Crystal; Space group; System; Functional; Electronic DOS in a window of about ±0.2 eV centered on the Fermi energy [states/eV per atom]; Average band velocity magnitude at E_F [10⁵ m/s]
TiMoN2; P-6m2; on the lattice of ZrMoN2; PBE; 0.266; 1.914